With WC, we obtain for LaHf2Zn3In6 (space group C2/m) (remark: doubtful: it includes the strain energy of another functional's geometry) a HfZnIn2–LaZnIn2 mixing energy (P4/mmm endmembers as reference) of 9.128 meV atom⁻¹.